When N on O's site in amorphous InGaZnO4 of low density (4.75 g/cm³) (at an O site originally bonded to Ga at 1.83 Å, Ga at 1.85 Å, Zn at 1.90 Å) is calculated with HSE06 (remark: a learned potential made the glass; not checked against measurements, and a related check on crystals missed; a single hole may be bound too weakly; one site in one model; includes a lasting rearrangement of the glass), the (1+/0) donor level below the conduction band is 1.44 eV and the (1+/0) donor level above the valence band is 1.16 eV.